Simulation summary

Task: estimate the RPBE on r²SCAN geometries result for one impact of a neutral 35 eV Ar atom on bare TiN(100) (incident along the normal, aimed at a point 0.1 Å from the middle of the widest gap between the top atoms, on a line that passes 1.40 Å from N at the top and 1.58 Å from N at the top, slab at 0 K, at the moment of the greatest force on the projectile) (remark: not checked against measurements; one trajectory, not a mean).
Answer: potential energy (relative to the slab at rest and the projectile far away) 17.42 eV